Relaxed structures from a DFT study of interstitial O near the interface of HfSiO4 on Si(001)

They can include metastable forms and reference structures, such as a clean host or a free molecule. Learned potentials proposed many of the starting structures, and made any amorphous part.

A periodic cell (H4Hf19O89Si123), relaxed in r2SCAN:
235
Lattice="10.8885 0 0 0 10.8885 0 -1.2979 0.0441 32.6726" pbc="T T T"
O 1.433 4.02 0.123
Si 7.491 9.127 0.138
O 9.238 1.434 0.169
Si 5.561 10.446 0.445
Si 0.397 5.262 0.454
Si 8.131 2.561 0.617
Si 2.752 8.032 0.621
Si 10.386 0.386 0.706
Si 2.574 3.074 0.851
Si 9.401 4.199 1.709
Si 6.472 1.349 1.792
Si 9.18 9.546 1.816
Si 3.887 9.589 1.906
Si 1.176 1.497 1.995
Si 1.292 6.768 1.996
Si 5.775 6.012 2.078
Si 4.023 4.316 2.283
Si 7.835 5.344 3.107
Si 10.586 8.131 3.134
Si 7.829 10.87 3.232
Si 5.204 2.629 3.343
Si 10.607 2.818 3.268
Si 5.058 8.013 3.256
Si 2.457 10.89 3.262
Si 2.446 5.46 3.545
Si 9.168 6.778 4.494
Si 9.221 1.378 4.568
Si 6.61 3.997 4.64
Si 6.487 9.433 4.557
Si 1.051 9.499 4.555
Si 3.789 1.316 4.668
Si 1.026 4.066 4.738
Si 3.774 6.853 4.817
Si 7.873 8.13 5.935
Si 10.599 10.893 5.91
Si 2.429 2.689 6.021
Si 7.918 2.675 6.029
Si 5.217 5.411 5.982
Si 10.512 5.458 5.968
Si 5.143 10.804 5.964
Si 2.366 8.211 6.052
Si 6.509 1.303 7.313
Si 3.814 4.071 7.325
Si 1.004 6.802 7.334
Si 9.239 9.519 7.274
Si 1.057 1.325 7.352
Si 9.232 4.077 7.381
Si 6.54 6.78 7.359
Si 3.773 9.53 7.392
Si 2.42 5.441 8.647
Si -0.284 2.709 8.715
Si 5.167 2.698 8.665
Si 7.876 5.427 8.743
Si 5.148 8.141 8.711
Si -0.321 8.174 8.682
Si 7.875 10.848 8.662
Si 2.421 10.89 8.743
Si 9.202 1.336 10.035
Si 1.102 4.086 10.042
Si 3.816 1.379 10.052
Si 6.492 4.052 10.071
Si 3.757 6.782 10.051
Si 9.236 6.823 10.067
Si 1.048 9.497 10.065
Si 6.532 9.51 10.057
Si 7.838 2.67 11.424
Si 2.492 2.761 11.404
Si 5.124 5.433 11.412
Si -0.261 5.463 11.383
Si 2.41 8.14 11.434
Si 7.874 8.157 11.444
Si -0.328 10.866 11.385
Si 5.176 10.898 11.395
Si 1.093 1.355 12.633
Si 9.234 4.089 12.665
Si 3.818 9.531 12.723
Si 3.821 4.099 12.845
Si 1.061 6.783 12.832
Si 6.478 6.798 12.772
Si 9.222 9.534 12.811
Si 6.479 1.331 12.854
Si -0.239 2.734 13.929
Si 2.431 0.021 14.004
Si 7.844 5.376 14.047
Si 5.155 8.22 14.143
Si 5.148 2.725 14.249
Si 2.461 5.458 14.213
Si -0.327 8.155 14.172
Si 7.844 10.845 14.217
Si 9.311 1.433 15.301
Si 1.041 4.021 15.417
Si 9.079 6.803 15.432
Si 1.143 9.552 15.407
Si 3.657 1.361 15.503
Si 6.594 4.058 15.582
Si 3.847 6.853 15.56
Si 6.51 9.477 15.679
Si -0.133 0.184 16.616
Si -0.504 5.29 16.588
Si 5.618 5.861 16.72
Si 8.351 2.959 16.793
Si 2.73 8.516 16.821
Si 4.89 10.776 16.817
Si 2.007 2.435 16.88
Si 7.312 7.533 16.879
O 9.356 4.191 17.256
O 0.896 1.266 17.382
O 3.843 9.63 17.525
H 9.978 10.323 17.631
O 0.321 6.172 17.672
O 5.355 0.811 18.096
O 8.188 2.034 18.096
H 5.254 5.509 18.114
O 2.06 8.207 18.282
O 2.374 2.987 18.356
O 7.62 7.543 18.491
Hf 0.569 7.17 19.308
O 3.142 0.647 19.601
Si 4.774 1.004 19.589
O -0.326 0.462 19.826
O 9.902 8.575 19.759
Hf 8.828 1.732 19.949
Hf 3.183 9.422 19.879
Hf 1.502 2.1 19.959
O 9.797 5.895 19.996
O -0.126 3.272 20.132
O 4.145 7.74 20.072
O 5.079 2.458 20.198
O 4.314 5.058 20.227
O 7.499 0.398 20.293
O 1.93 6.265 20.331
O 1.258 9.227 20.333
O 8.311 3.649 20.44
Hf 8.232 7.306 20.352
Si -0.241 9.854 20.497
O 5.191 10.548 20.464
Si 9.703 4.398 20.71
Si 3.506 6.382 20.725
Si 4.227 3.627 20.976
O 2.689 3.173 21.071
O 7.588 9.001 21.262
Si 6.611 10.376 21.433
O 7.03 6.241 21.634
O 1.379 0.955 21.863
O 3.162 9.766 22.037
O 9.33 1.674 22.094
O -0.639 9.917 22.059
O 9.954 4.744 22.284
O 3.626 6.586 22.304
O 9.285 7.373 22.331
O 4.899 3.888 22.463
O 6.908 0.585 22.643
O 5.73 9.262 22.6
Si 2.659 0.303 22.691
O 3.836 1.354 22.886
Si 8.015 1.684 23.109
Si 9.653 6.05 23.208
Hf 7.341 8.018 23.186
Hf -0.188 0.411 23.299
O 7.335 3.128 23.344
Hf 6.546 5.053 23.288
Hf 4.128 8.209 23.317
O 5.733 6.982 23.891
O 8.238 5.913 24.035
O 2.077 8.022 24.003
O 1.845 0.033 24.081
Hf 4.571 2.689 24.155
O 0.033 6.213 24.171
O 8.901 1.014 24.34
O 7.842 9.156 24.647
Si 1.339 6.845 24.861
O -0.237 10.037 24.937
O 5.687 1.333 24.99
O 5.616 4.403 25.115
O 3.968 9.263 25.144
O 2.441 5.685 25.164
O 3.004 3.127 25.275
Hf 1.742 9.462 25.707
Hf 8.862 10.336 25.782
Si 2.528 4.405 26.151
O 0.973 7.699 26.188
Si 5.914 1.139 26.555
Si 4.523 9.345 26.67
O 7.436 0.676 26.898
O -1.06 1.218 26.93
O 1.077 4.301 26.892
O 5.697 8.292 27.033
Hf 5.745 4.473 27.142
O 4.994 10.828 27.075
O 1.224 10.71 27.163
O 5.675 2.545 27.274
O 3.605 4.63 27.374
O 9.015 9.181 27.381
O 3.161 9.131 27.504
O 7.653 4.771 27.674
Si 0.214 0.826 27.793
O 1.111 2.07 28.401
O 5.21 6.197 28.488
Hf 8.411 1.145 28.645
Si 5.821 7.705 28.566
Hf 0.599 4.157 28.742
O 9.573 3.268 28.854
Si 8.651 4.66 28.943
Si 8.487 8.928 28.878
O -0.922 5.676 29.014
O 7.397 7.716 28.971
O -0.583 0.322 29.149
O 3.456 0.884 29.112
O 7.841 10.311 29.408
O 5.259 3.852 29.5
Si 2.252 1.772 29.628
Hf 3.696 5.105 29.556
O 1.631 5.798 29.564
O 4.915 8.595 29.552
Hf 3.362 9.808 29.647
O 7.188 2.125 29.763
O -1.096 8.559 29.827
O 2.396 3.395 29.873
O 1.602 8.883 29.866
O 7.72 4.615 30.279
Hf 0.186 7.076 30.343
Si 6.553 3.455 30.395
O 1.457 0.859 30.708
Hf 0.199 10.181 30.743
O 4.208 5.733 31.301
H 6.831 9.74 31.597
O 3.716 10.352 31.575
O -0.852 6.083 31.687
O 6.141 3.236 31.939
O 0.462 8.445 32.027
O -1.083 10.784 32.04
O 5.541 7.724 32.346
H 2.082 2.448 32.477
O 2.725 7.333 32.531
Si 4.269 6.732 32.574

A periodic cell (H4Hf19O89Si123), relaxed in r2SCAN:
235
Lattice="10.8885 0 0 0 10.8885 0 -1.2979 0.0441 32.6726" pbc="T T T"
O 1.227 3.958 0.088
O 9.283 1.508 0.163
Si 4.622 5.604 0.267
Si 5.665 10.28 0.439
Si 0.268 5.246 0.459
Si 8.113 2.563 0.629
Si 10.4 0.434 0.703
Si 2.545 7.924 0.69
Si 7.556 8.8 0.688
Si 2.296 2.897 0.765
O 6.019 6.201 0.778
Si 9.348 4.232 1.745
Si 6.501 1.29 1.764
Si 3.883 9.515 1.83
Si 3.811 4.171 1.945
Si 9.282 9.691 1.935
Si 6.706 7.074 1.989
Si 1.084 1.447 2.068
Si 1.114 6.761 2.066
Si 2.526 0.017 3.22
Si 5.236 2.75 3.155
Si 8.021 5.56 3.199
Si 10.612 8.234 3.249
Si 7.884 0.101 3.301
Si 10.612 2.889 3.296
Si 5.157 8.208 3.335
Si 2.511 5.479 3.408
Si 6.611 4.147 4.518
Si 3.855 1.427 4.573
Si 9.258 1.482 4.625
Si 1.139 9.573 4.59
Si 1.106 4.141 4.708
Si 3.849 6.864 4.722
Si 9.293 6.884 4.651
Si 6.543 9.596 4.652
Si 10.65 0.076 5.928
Si 5.186 0.081 5.983
Si 2.481 2.741 5.986
Si 7.912 2.821 5.979
Si 5.252 5.47 5.962
Si 10.644 5.531 6.022
Si 2.463 8.238 6.014
Si 7.903 8.22 5.995
Si 1.11 1.396 7.349
Si 6.557 1.441 7.325
Si 3.857 4.126 7.311
Si 9.291 9.6 7.302
Si 9.273 4.16 7.362
Si 6.563 6.842 7.365
Si 1.11 6.88 7.366
Si 3.83 9.604 7.36
Si 2.462 0.052 8.73
Si 7.917 0.056 8.659
Si -0.253 2.774 8.701
Si 5.202 2.785 8.687
Si 2.489 5.496 8.665
Si 7.919 5.497 8.741
Si -0.261 8.241 8.689
Si 5.185 8.216 8.708
Si 3.854 1.432 10.045
Si 9.247 1.405 10.043
Si 1.137 4.145 10.035
Si 6.575 9.583 10.047
Si 6.538 4.127 10.083
Si 3.809 6.848 10.062
Si 9.282 6.887 10.064
Si 1.094 9.561 10.075
Si -0.293 0.033 11.391
Si 5.211 0.063 11.394
Si 7.874 2.729 11.431
Si 2.519 2.806 11.396
Si -0.226 5.516 11.381
Si 5.168 5.498 11.425
Si 2.446 8.192 11.443
Si 7.912 8.219 11.436
Si 1.128 1.404 12.638
Si 9.272 4.142 12.67
Si 3.855 9.582 12.726
Si 3.852 4.144 12.838
Si 1.092 6.83 12.835
Si 6.52 6.857 12.777
Si 9.255 9.583 12.813
Si 6.511 1.38 12.857
Si -0.209 2.775 13.932
Si 2.459 0.061 14.009
Si 7.874 5.42 14.049
Si 5.186 8.265 14.147
Si 5.169 2.763 14.25
Si 2.484 5.491 14.212
Si -0.303 8.195 14.175
Si 7.869 10.885 14.219
Si 9.34 1.469 15.298
Si 1.071 4.05 15.425
Si 9.106 6.84 15.438
Si 1.169 9.586 15.408
Si 3.681 1.394 15.514
Si 6.62 4.091 15.579
Si 3.871 6.886 15.551
Si 6.539 9.513 15.687
Si -0.113 0.212 16.616
Si -0.489 5.31 16.584
Si 5.637 5.89 16.714
Si 8.37 2.98 16.796
Si 2.745 8.532 16.823
Si 4.905 10.792 16.823
Si 2.027 2.459 16.898
Si 7.331 7.559 16.88
O 9.372 4.214 17.258
O 0.91 1.29 17.398
O 3.861 9.639 17.523
H 9.989 10.345 17.62
O 0.336 6.19 17.668
O 5.358 0.818 18.11
O 8.202 2.043 18.091
H 5.269 5.542 18.108
O 2.074 8.211 18.282
O 2.389 2.996 18.38
O 7.622 7.545 18.494
Hf 0.569 7.173 19.31
O 3.131 0.631 19.603
Si 4.763 0.989 19.598
O -0.338 0.446 19.829
O 9.89 8.559 19.762
Hf 3.18 9.405 19.888
Hf 8.813 1.714 19.952
Hf 1.493 2.08 19.96
O 9.797 5.879 19.989
O -0.138 3.248 20.127
O 4.141 7.721 20.084
O 5.068 2.437 20.215
O 4.3 5.033 20.222
O 7.482 0.376 20.288
O 1.922 6.251 20.324
O 1.247 9.212 20.328
O 8.301 3.633 20.434
Hf 8.225 7.28 20.354
Si -0.253 9.838 20.499
O 5.174 10.522 20.462
Si 9.695 4.38 20.7
Si 3.496 6.358 20.723
Si 4.209 3.607 20.981
O 2.673 3.15 21.084
O 7.573 8.975 21.261
Si 6.596 10.346 21.427
O 7.018 6.213 21.635
O 1.36 0.929 21.876
O 3.139 9.733 22.043
O 9.308 1.646 22.101
O -0.654 9.89 22.059
O 9.938 4.716 22.275
O 3.608 6.544 22.305
O 9.269 7.345 22.335
O 4.881 3.867 22.466
O 6.888 0.548 22.64
O 5.706 9.223 22.594
Si 2.637 0.27 22.703
O 3.823 1.313 22.885
Si 7.993 1.645 23.115
Si 9.632 6.015 23.205
Hf 7.314 7.982 23.179
Hf -0.209 0.375 23.31
Hf 6.525 5.022 23.298
Hf 4.103 8.168 23.314
O 7.305 3.087 23.351
O 5.711 6.942 23.888
O 8.22 5.875 24.034
O 2.043 7.969 23.99
Hf 4.57 2.648 24.146
O 1.828 10.88 24.096
O 0.009 6.159 24.172
O 8.874 0.962 24.343
O 7.803 9.108 24.651
Si 1.324 6.782 24.849
O -0.262 9.982 24.935
O 5.687 1.291 24.977
O 5.594 4.362 25.127
O 2.423 5.619 25.146
O 2.985 3.059 25.249
O 3.93 9.166 25.161
Hf 1.711 9.392 25.714
Hf 8.834 10.275 25.789
Si 2.496 4.331 26.125
O 0.965 7.625 26.186
Si 5.888 1.077 26.542
Si 4.493 9.263 26.684
O 1.035 4.215 26.846
O 7.399 0.603 26.908
O 9.775 1.121 26.93
O 4.977 10.751 27.028
O 5.651 8.198 27.064
Hf 5.705 4.409 27.16
O 1.112 10.518 27.238
O 5.647 2.478 27.272
O 3.559 4.542 27.362
O 8.955 9.12 27.394
O 3.137 9.078 27.531
O 7.609 4.725 27.682
Si 0.141 0.708 27.804
O 1.08 1.95 28.323
O 5.142 6.123 28.559
Si 5.77 7.625 28.603
Hf 8.346 1.06 28.667
Hf 0.547 4.058 28.693
O 9.52 3.189 28.825
Si 8.616 4.593 28.942
Si 8.443 8.846 28.894
O 3.503 0.798 29.026
O -0.952 5.594 29.026
O 7.353 7.633 28.993
O -0.654 0.284 29.185
Si 2.259 1.645 29.505
O 5.239 3.795 29.498
O 1.569 5.694 29.513
O 7.797 10.221 29.451
Hf 3.606 4.972 29.551
O 4.873 8.515 29.592
Hf 3.327 9.744 29.678
O 7.142 2.047 29.796
O 2.341 3.264 29.774
O -1.111 8.479 29.815
O 1.595 8.737 29.944
O 7.697 4.543 30.283
Si 6.522 3.395 30.406
Hf 0.181 6.994 30.369
O 1.546 0.636 30.567
Hf 0.15 10.082 30.736
O 3.663 5.116 31.459
O 3.872 10.265 31.564
O -0.936 6.091 31.711
O 6.113 3.222 31.953
H 6.648 8.277 32.038
O -1.033 10.849 32.048
O 0.354 8.45 32.069
H 1.722 2.256 32.343
O 2.202 6.818 32.634

A periodic cell (H4Hf19O89Si123), relaxed in HSE06:
235
Lattice="10.8885 0 0 0 10.8885 0 -1.2979 0.0441 32.6726" pbc="T T T"
O 3.523 6.784 0.015
O 1.211 3.953 0.125
O 9.283 1.5 0.191
Si 4.626 5.599 0.29
Si 0.26 5.244 0.482
Si 5.652 10.277 0.463
Si 8.114 2.556 0.643
Si 10.393 0.424 0.731
Si 2.542 7.922 0.71
Si 7.538 8.798 0.718
Si 2.28 2.893 0.792
O 6.03 6.166 0.811
Si 6.497 1.285 1.778
Si 9.343 4.227 1.764
Si 3.874 9.515 1.853
Si 3.803 4.164 1.961
Si 6.7 7.064 2.011
Si 9.268 9.687 1.961
Si 1.074 1.441 2.095
Si 1.108 6.761 2.082
Si 2.521 0.015 3.24
Si 5.23 2.745 3.168
Si 8.02 5.555 3.219
Si 7.873 0.099 3.319
Si 10.603 2.886 3.314
Si 5.147 8.202 3.349
Si 10.604 8.23 3.266
Si 2.505 5.476 3.422
Si 6.605 4.142 4.529
Si 3.851 1.424 4.586
Si 9.249 1.48 4.639
Si 1.132 9.569 4.603
Si 1.101 4.138 4.72
Si 3.841 6.859 4.735
Si 9.29 6.88 4.667
Si 6.534 9.59 4.663
Si 10.644 0.073 5.934
Si 5.179 0.076 5.992
Si 2.476 2.738 5.993
Si 7.904 2.819 5.989
Si 5.247 5.465 5.969
Si 10.64 5.527 6.032
Si 2.456 8.234 6.023
Si 7.896 8.216 6.003
Si 6.551 1.436 7.331
Si 3.852 4.123 7.315
Si 9.286 9.597 7.306
Si 1.104 1.392 7.353
Si 9.268 4.156 7.368
Si 6.558 6.838 7.37
Si 1.105 6.877 7.373
Si 3.823 9.601 7.365
Si 2.455 0.049 8.732
Si 7.913 0.053 8.659
Si -0.258 2.77 8.701
Si 5.197 2.782 8.688
Si 2.485 5.493 8.666
Si 7.914 5.494 8.743
Si -0.267 8.239 8.69
Si 5.18 8.213 8.708
Si 3.848 1.429 10.043
Si 9.242 1.402 10.04
Si 1.133 4.141 10.031
Si 6.571 9.579 10.043
Si 6.533 4.123 10.082
Si 3.804 6.846 10.059
Si 9.277 6.884 10.061
Si 1.089 9.558 10.074
Si -0.298 0.031 11.386
Si 5.206 0.061 11.384
Si 7.869 2.725 11.425
Si 2.515 2.805 11.391
Si -0.23 5.512 11.371
Si 5.163 5.496 11.418
Si 2.442 8.189 11.437
Si 7.907 8.216 11.429
Si 1.123 1.402 12.63
Si 9.268 4.14 12.658
Si 3.853 9.581 12.714
Si 6.505 1.376 12.846
Si 3.849 4.143 12.829
Si 1.088 6.824 12.822
Si 6.515 6.855 12.767
Si 9.249 9.581 12.803
Si -0.215 2.776 13.919
Si 2.46 0.06 13.994
Si 7.87 5.418 14.033
Si 5.184 8.264 14.133
Si 5.167 2.762 14.236
Si 2.482 5.49 14.198
Si -0.307 8.189 14.155
Si 7.858 10.88 14.206
Si 9.328 1.467 15.277
Si 1.068 4.05 15.408
Si 9.1 6.838 15.418
Si 1.168 9.578 15.379
Si 3.68 1.396 15.498
Si 3.871 6.888 15.531
Si 6.621 4.09 15.561
Si 6.531 9.507 15.675
Si -0.118 0.204 16.575
Si -0.493 5.311 16.562
Si 5.639 5.891 16.688
Si 8.368 2.978 16.78
Si 2.743 8.535 16.804
Si 4.899 10.792 16.811
Si 2.017 2.451 16.873
Si 7.333 7.556 16.866
O 9.37 4.213 17.223
O 0.908 1.277 17.341
O 3.85 9.645 17.504
H 9.996 10.342 17.591
O 0.318 6.191 17.653
O 5.35 0.812 18.102
O 8.209 2.056 18.084
H 5.261 5.535 18.077
O 2.073 8.213 18.26
O 2.361 2.979 18.36
O 7.632 7.541 18.477
Hf 0.575 7.173 19.289
O 3.136 0.638 19.603
Si 4.767 0.993 19.592
O -0.345 0.446 19.818
O 9.899 8.558 19.754
Hf 8.811 1.719 19.947
Hf 3.183 9.412 19.878
Hf 1.503 2.093 19.967
O 9.803 5.882 19.988
O -0.134 3.25 20.134
O 4.138 7.728 20.061
O 5.067 2.445 20.202
O 4.312 5.044 20.223
O 7.475 0.389 20.29
O 1.932 6.258 20.301
Hf 8.23 7.285 20.342
O 1.25 9.219 20.305
O 8.312 3.638 20.431
Si -0.248 9.84 20.485
O 5.175 10.531 20.46
Si 9.702 4.385 20.698
Si 3.5 6.37 20.708
Si 4.221 3.617 20.975
O 2.685 3.165 21.076
O 7.569 8.978 21.249
Si 6.597 10.352 21.423
O 7.032 6.222 21.635
O 1.361 0.936 21.871
O 3.139 9.743 22.038
O -0.64 9.893 22.043
O 9.304 1.643 22.098
O 9.942 4.726 22.271
O 3.606 6.575 22.285
O 9.268 7.35 22.326
O 4.889 3.869 22.462
O 6.894 0.545 22.642
O 5.71 9.228 22.589
Si 2.633 0.275 22.698
O 3.807 1.323 22.896
Si 7.994 1.645 23.114
Si 9.634 6.025 23.196
Hf 7.318 7.987 23.168
Hf -0.213 0.375 23.301
O 7.309 3.085 23.348
Hf 6.535 5.024 23.294
Hf 4.107 8.179 23.318
O 5.715 6.945 23.872
O 8.226 5.882 24.026
O 2.055 7.968 24.004
Hf 4.56 2.66 24.148
O 1.816 10.879 24.083
O 0.012 6.171 24.158
O 8.878 0.965 24.339
O 7.819 9.099 24.648
Si 1.317 6.789 24.854
O -0.269 9.996 24.931
O 5.668 1.304 24.985
O 5.599 4.367 25.123
O 2.406 5.625 25.166
O 3.921 9.178 25.171
O 2.981 3.076 25.255
Hf 1.699 9.401 25.71
Hf 8.827 10.277 25.788
Si 2.489 4.336 26.139
O 0.945 7.638 26.178
Si 5.879 1.085 26.545
Si 4.475 9.278 26.695
O 7.388 0.606 26.907
O 9.76 1.12 26.948
O 1.037 4.207 26.864
O 4.969 10.761 27.036
O 5.622 8.204 27.075
Hf 5.699 4.415 27.16
O 1.099 10.536 27.225
O 5.647 2.487 27.273
O 3.558 4.547 27.37
O 8.943 9.135 27.406
O 3.119 9.099 27.538
O 7.601 4.727 27.69
Si 0.129 0.707 27.816
O 1.062 1.948 28.346
O 5.132 6.122 28.563
Si 5.749 7.628 28.608
Hf 8.337 1.059 28.669
Hf 0.534 4.056 28.705
O 9.508 3.189 28.829
Si 8.604 4.587 28.948
Si 8.429 8.853 28.901
O -0.964 5.585 29.04
O 7.331 7.649 28.992
O 3.479 0.795 29.053
O -0.664 0.278 29.194
Si 2.237 1.643 29.527
O 5.232 3.8 29.517
O 1.552 5.687 29.531
O 7.79 10.226 29.46
Hf 3.597 4.966 29.568
O 4.848 8.507 29.599
Hf 3.312 9.744 29.701
O 7.136 2.051 29.795
O 2.327 3.261 29.784
O -1.131 8.475 29.827
O 1.574 8.748 29.951
O 7.688 4.539 30.288
Si 6.518 3.391 30.415
Hf 0.158 6.989 30.38
O 1.524 0.638 30.588
Hf 0.131 10.078 30.753
O 3.649 5.129 31.473
O 3.86 10.258 31.589
O -0.937 6.082 31.733
O 6.122 3.211 31.963
H 6.637 8.284 32.069
O 0.363 8.434 32.074
O -1.038 10.827 32.085
H 1.698 2.254 32.364

A periodic cell (H4Hf19O89Si123, charge +1, net moment 1 μB), relaxed in HSE06:
235
Lattice="10.8885 0 0 0 10.8885 0 -1.2979 0.0441 32.6726" pbc="T T T"
O 3.544 6.796 0.032
O 1.209 3.951 0.125
O 9.282 1.502 0.193
Si 4.635 5.599 0.288
Si 0.262 5.246 0.473
Si 5.651 10.279 0.457
Si 8.112 2.559 0.637
Si 10.391 0.424 0.727
Si 2.546 7.926 0.706
Si 7.536 8.799 0.708
Si 2.28 2.891 0.785
O 6.045 6.148 0.816
Si 6.497 1.287 1.771
Si 9.344 4.23 1.757
Si 3.874 9.519 1.851
Si 3.802 4.163 1.953
Si 6.705 7.063 2.003
Si 9.265 9.687 1.954
Si 1.073 1.442 2.091
Si 1.11 6.761 2.075
Si 2.52 0.016 3.236
Si 5.229 2.745 3.16
Si 8.023 5.555 3.215
Si 7.87 0.1 3.312
Si 10.601 2.888 3.309
Si 5.146 8.201 3.341
Si 10.603 8.23 3.256
Si 2.505 5.475 3.414
Si 6.605 4.142 4.518
Si 3.852 1.425 4.578
Si 9.247 1.48 4.629
Si 1.13 9.569 4.592
Si 1.101 4.138 4.712
Si 3.841 6.858 4.724
Si 9.293 6.88 4.659
Si 6.534 9.588 4.652
Si 10.641 0.072 5.928
Si 5.178 0.075 5.986
Si 2.477 2.738 5.988
Si 7.902 2.819 5.984
Si 5.247 5.464 5.962
Si 10.64 5.526 6.029
Si 2.454 8.234 6.016
Si 7.896 8.216 5.997
Si 1.102 1.391 7.34
Si 6.549 1.435 7.321
Si 3.852 4.123 7.305
Si 9.284 9.596 7.297
Si 9.266 4.155 7.358
Si 6.557 6.837 7.357
Si 1.105 6.877 7.364
Si 3.821 9.6 7.353
Si 2.453 0.047 8.727
Si 7.911 0.051 8.656
Si -0.259 2.768 8.697
Si 5.194 2.78 8.686
Si 2.486 5.492 8.663
Si 7.911 5.493 8.739
Si -0.269 8.238 8.687
Si 5.179 8.212 8.703
Si 3.844 1.425 10.033
Si 9.241 1.4 10.031
Si 1.133 4.138 10.019
Si 6.567 9.578 10.032
Si 6.532 4.121 10.072
Si 3.805 6.846 10.05
Si 9.275 6.882 10.05
Si 1.09 9.556 10.065
Si -0.301 0.028 11.386
Si 5.201 0.058 11.386
Si 7.868 2.722 11.425
Si 2.511 2.804 11.393
Si -0.231 5.51 11.369
Si 5.163 5.494 11.419
Si 2.442 8.189 11.438
Si 7.903 8.214 11.428
Si 1.122 1.397 12.623
Si 9.266 4.14 12.648
Si 3.852 9.577 12.712
Si 6.501 1.374 12.837
Si 3.848 4.141 12.823
Si 1.089 6.819 12.813
Si 6.51 6.856 12.761
Si 9.245 9.576 12.794
Si -0.221 2.774 13.929
Si 2.456 0.06 14.006
Si 7.87 5.415 14.04
Si 5.179 8.26 14.144
Si 5.166 2.761 14.238
Si 2.483 5.491 14.201
Si -0.308 8.183 14.152
Si 7.851 10.874 14.201
Si 9.318 1.454 15.268
Si 1.073 4.047 15.401
Si 9.098 6.84 15.411
Si 1.162 9.567 15.372
Si 3.682 1.4 15.494
Si 3.866 6.885 15.539
Si 6.62 4.088 15.559
Si 6.533 9.504 15.672
Si -0.132 0.188 16.568
Si -0.488 5.313 16.572
Si 5.634 5.883 16.697
Si 8.37 2.967 16.789
Si 2.736 8.537 16.817
Si 4.898 10.793 16.817
Si 2.007 2.443 16.884
Si 7.333 7.55 16.878
O 9.375 4.204 17.207
O 0.9 1.264 17.3
O 3.848 9.646 17.479
O 0.317 6.198 17.649
H 9.987 10.331 17.591
O 5.348 0.807 18.106
O 8.216 2.046 18.085
H 5.256 5.519 18.083
O 2.058 8.224 18.262
O 2.343 2.963 18.367
O 7.634 7.54 18.478
Hf 0.574 7.176 19.302
O 3.136 0.637 19.605
Si 4.766 0.993 19.6
O -0.339 0.443 19.822
O 9.897 8.56 19.757
Hf 3.182 9.419 19.931
Hf 8.814 1.712 19.964
Hf 1.507 2.099 20.011
O 9.806 5.881 19.987
O 4.139 7.731 20.042
O -0.129 3.252 20.145
O 5.067 2.447 20.2
O 4.322 5.047 20.22
O 7.471 0.388 20.293
O 1.941 6.257 20.294
O 1.246 9.204 20.326
O 8.315 3.636 20.423
Hf 8.23 7.284 20.359
Si -0.251 9.838 20.497
O 5.172 10.533 20.47
Si 9.701 4.386 20.703
Si 3.51 6.374 20.702
Si 4.234 3.625 20.982
O 2.696 3.179 21.09
O 7.569 8.979 21.256
Si 6.597 10.351 21.435
O 7.036 6.221 21.638
O 1.367 0.937 21.882
O 9.304 1.641 22.099
O 3.138 9.746 22.053
O -0.644 9.898 22.053
O 9.935 4.727 22.275
O 3.614 6.587 22.277
O 9.273 7.351 22.322
O 4.902 3.872 22.466
O 6.895 0.548 22.648
O 5.709 9.228 22.596
Si 2.637 0.281 22.719
O 3.813 1.326 22.898
Si 7.998 1.646 23.121
Si 9.639 6.029 23.2
Hf 7.322 7.987 23.179
Hf -0.212 0.372 23.32
Hf 6.545 5.02 23.309
Hf 4.117 8.172 23.34
O 7.323 3.091 23.352
O 5.719 6.944 23.883
O 8.231 5.896 24.032
O 2.063 7.969 24.012
O 1.817 10.886 24.099
Hf 4.558 2.666 24.158
O 0.02 6.175 24.154
O 8.883 0.966 24.344
O 7.818 9.107 24.649
Si 1.323 6.789 24.858
O -0.268 9.994 24.94
O 5.67 1.311 24.987
O 5.6 4.368 25.124
O 2.412 5.623 25.166
O 3.924 9.183 25.179
O 2.978 3.074 25.259
Hf 1.701 9.398 25.726
Hf 8.826 10.277 25.8
Si 2.487 4.336 26.142
O 0.949 7.634 26.184
Si 5.881 1.09 26.548
Si 4.479 9.285 26.702
O 7.388 0.607 26.908
O 9.759 1.119 26.95
O 1.033 4.211 26.862
O 4.967 10.771 27.039
O 5.625 8.213 27.083
Hf 5.699 4.421 27.167
O 1.089 10.524 27.242
O 5.654 2.493 27.276
O 3.556 4.546 27.373
O 8.936 9.13 27.41
O 3.12 9.104 27.541
O 7.6 4.737 27.693
Si 0.125 0.708 27.822
O 1.062 1.949 28.343
O 5.126 6.127 28.564
Si 5.744 7.632 28.616
Hf 8.331 1.065 28.673
Hf 0.532 4.056 28.703
O 9.505 3.195 28.828
Si 8.603 4.594 28.949
Si 8.42 8.857 28.906
O -0.964 5.591 29.039
O 7.324 7.652 29.006
O 3.483 0.798 29.052
O -0.671 0.288 29.202
Si 2.239 1.644 29.523
O 5.233 3.808 29.516
O 1.551 5.689 29.529
O 7.784 10.232 29.462
Hf 3.593 4.969 29.565
O 4.839 8.51 29.606
Hf 3.304 9.748 29.697
O 7.135 2.056 29.804
O 2.325 3.262 29.784
O -1.137 8.482 29.83
O 1.565 8.744 29.945
O 7.689 4.546 30.291
Si 6.518 3.399 30.415
Hf 0.154 6.991 30.364
O 1.527 0.631 30.58
Hf 0.128 10.077 30.747
O 3.647 5.128 31.473
O 3.852 10.261 31.59
O -0.934 6.086 31.729
O 6.12 3.22 31.965
H 6.637 8.284 32.061
O 0.369 8.433 32.074
O -1.035 10.824 32.089
H 1.694 2.246 32.359
